Calculations on an intermediate of the gas-phase insertion ZrF4 + SiF2 → Zr(SiF3)F3 (singlet, with both the old and the new bonds) with ωB97X-D3(BJ) yield a zirconium–fluorine distance for the bond that the reaction cleaves of 2.27 Å, a Zr-F MBO (bond broken on reaction) of 0.27, a Zr–Si separation for the bond created by the reaction of 2.92 Å, a Mayer bond order of the Zr–Si bond formed in the reaction of 0.08, a Si–F separation for the bond created by the reaction of 1.75 Å and a Mayer bond order of the Si–F bond formed in the reaction of 0.75.